According to optB88-vdW//rev-vdW-DF2, dissociation of adsorbed CH<sub>3</sub>NH into adsorbed CH<sub>3</sub> and NH on the (101) surface of θ-CuAl<sub>2</sub>, Al/Cu-terminated (remark: not checked against measurements) has a reaction energy (each species adsorbed separately) of -0.45 eV.